Calculated properties

Formula	Space group	System	Functional	N(E) within ~0.2 eV of E_F [states/eV per atom]
CaCoNi₂Ga₄ intermetallic	R3̄m	(112̄0) slab, slab thickness = 6.0 Å	HSE12s	0.466
Sc₄AgIn₂Ga intermetallic	R3̄m	(101̄0) slab, slab thickness = 4.2 Å	WC	1.169
TaNi₅ intermetallic	C2/m	(100) slab, slab thickness = 3.8 Å	HSE	0.506
HfB (hafnium boride)	Cmcm	(001) slab, slab thickness = 9.6 Å	HISS	0.489